Crystal & Symmetry & Case & measured & Method & Remark & Result \\
\hline
Cd₄S₂TeSe & Pm & - & - & GLLB-SC & - & calculated band gap 1.12 eV \\
In₂Hf₂O₇ & C2/m & - & - & DFT (PBEsol) & - & volume 14.9 Å³ per atom \\
InGaPAs & R3m & (11-20) surface, 6.2 Å film & - & DFT (PBE) & - & ionization potential 5.13 eV \\
NaCl & - & (110) film, about 8 Å thick, with K for the outermost Na & - & HSE06@PBE & - & calculated smallest direct gap 5.582 eV \\
Y₂C₂IBr & Cm & - & - & PET-MAD-S 1.6 (machine-learned potential) & doubtful: it includes the strain energy of another functional's geometry & energy of formation -1.28 eV per atom \\
HfMoSi₂C₄ & P3m1 & W incorporated on the Mo sublattice, 1 in 4 & - & DFT (r2SCAN) & - & substitution energy 0.02 eV \\
antifluorite Na2S & Fm-3m & - & - & DFT (PBE) & - & calculated smallest direct gap 2.522 eV \\
ZnSiN₂ (112̄0) & R3̄m & 8.5 Å film & - & RPBE & - & ionization potential 4.90 eV \\
CdCl2 & R-3m & sheet, 2 layers & - & r2SCAN+D3(BJ) & - & ionization potential 8.38 eV \\
GaBSb2 & P3m1 & (11-20) surface, 7.9 Å film & - & DFT (PBEsol) & - & mean distance to the nearest neighbour 2.346 Å; distance between the film's outermost nuclei 7.077 Å; shortest distance between two atoms 2.224 Å \\
TlPb & R3̄m & - & - & AM05 & - & density of states within about 0.2 eV of the Fermi level 0.427 states/eV per atom; mean Fermi velocity 12.15 10⁵ m/s \\
Sn₂SSe (112̄0) & R3̄m & 6.2 Å film & - & DFT (PBEsol) & - & work function 4.17 eV \\
NiO & P4₂/mmc & - & NiO (NaCl type, Fm-3m): band gap 4.0 eV (approximate experimental value) & DFT (r2SCAN) & - & calculated band gap 0.00 eV \\
In₆Te₃Se₂S & - & 2D sheet & - & DFT (r2SCAN) & - & energy of mixing from In2TeSe and In2TeS as such sheets 2.035 meV/atom \\
YAlInN3 & P3m1 & - & - & DFT (PBE) & doubtful: it includes the strain energy of another functional's geometry & energy of formation -0.87 eV per atom \\
In₃GaTeSe₃ & P3m1 & - & - & MACE-MPA-0+D3(BJ) (machine-learned potential) & - & bulk modulus 28 GPa \\
BeGeAsP & Pm & - & - & DFT (PBE) & - & calculated band gap 0.00 eV \\
Zn₂TeSe & P4̄m2 & Cl incorporated on the Te sublattice, 1 in 8 & - & DFT (PBE) & - & lattice constant a 4.214 Å; lattice constant c 5.984 Å; mean distance from the doped site to its 4 nearest neighbours 2.691 Å; change in volume per atom 0.417 % \\
Mg₂SnSiN₄ & I4̄ & Cu incorporated on the Mg sublattice (site 1 of 2), 1 in 8 & - & MACE-MPA-0 (machine-learned potential) & - & substitution energy 3.34 eV \\
Li₂PdIn & F4̄3m & neutral In-on-Li antisite defect (next to 4 In and 4 Li), 32-atom cell, from the pure elements & - & PET-MAD-S 1.6 (machine-learned potential) & - & defect formation energy 0.48 eV \\
GeSi₄ & R3m & neutral Si vacancy (site 5 of 8), 30-atom cell & - & DFT (PBEsol) & - & mean outward shift of the defect site's first shell of neighbours -0.341 Å; largest shift of a host atom 0.616 Å \\
Sn3Si2GeC6 & Cm & - & - & DFT (PBE) & - & mean distance from Si to its 4 nearest neighbours 1.965 Å; mean distance from Ge to its 4 nearest neighbours 2.077 Å \\
ZrSiC2 & Pmc21 & - & - & PET-MAD-S 1.6 (machine-learned potential) & - & volume 13.1 Å³ per atom \\
LiCrRu₂ (110) & Fm3̄m & 6.2 Å film & - & DFT (r2SCAN) & doubtful & density of states within about 0.2 eV of the Fermi level 1.024 states/eV per atom \\
alpha-quartz SiO₂ & P3₁21 & - & formation enthalpy -911 kJ/mol, or -3.15 eV/atom (α quartz, 298.15 K) & DFT (PBEsol) & doubtful: it includes the strain energy of another functional's geometry & energy of formation -2.77 eV per atom \\
Si₂GeC & P3m1 & - & - & DFT (LDA) & - & density 3.983 g/cm³; mean distance to the nearest neighbour 2.018 Å; mean distance from C to its 4 nearest neighbours 1.993 Å; mean distance from Ge to its 4 nearest neighbours 2.281 Å \\
Ni₃Si (111) & Pm3̄m & 10.0 Å film & - & DFT (PBE) & - & density of states within about 0.2 eV of the Fermi level 0.953 states/eV per atom \\
MgSnO₂ & Pm & neutral O vacancy (site 4 of 6), 24-atom cell & - & HSE06@PBE & - & calculated widest gap near the Fermi level 0.497 eV; calculated gap between filled and empty levels 0.497 eV \\
Sr₂HfZrN₄ (010) & C2/m & 8.3 Å film & - & DFT (LDA) & - & ionization potential 2.27 eV \\
GeSi₂N₄ & Pm & - & - & DFT (PBE) & - & energy of formation -0.72 eV per atom \\
CoNiAl2 & P21 & - & - & DFT (PBE) & - & lattice constant a 4.618 Å; lattice constant b 4.612 Å; lattice constant c 4.623 Å; density 5.788 g/cm³; mean distance to the nearest neighbour 2.405 Å; β of the conventional cell 90.23 ° \\
Y2TaNbO8 & P1 & P substituting for O (site 3 of 8), 1 in 16 & - & DFT (r2SCAN) & - & net spin moment of the cell 1 μB; largest spin moment on one atom 0.229 μB \\